First-principles data

Within r2SCAN meta-GGA, interstitial H in amorphous Sn-Zn oxide (Sn:Zn = 1:2) (154-atom sample no. 4) (remark: a learned potential made the glass; not checked against measurements) is found to have a mean energy over all O sites relative to the most stable form found, charge +1 of 0.77 eV and a σ_E over all O sites, q = +1 of 0.38 eV.